Simulation summary

Calculations on the band of the O-C stretch of CH2 bonded to C and O (mixed with the C-C stretch of CH3 bonded to C; the 3rd highest in wavenumber of 3 such; one mode per cell) at the reacting site after the step O-H* + Hf(OEt)4 → O-Hf(OEt)3* + EtOH on α-cristobalite SiO2(101) with 4.9 single silanols per nm² (1.6 nm² cell) with rev-vdW-DF2 (remark: the product may have lower forms) yield an average interatomic distance in the bonds that stretch of 1.428 angstrom.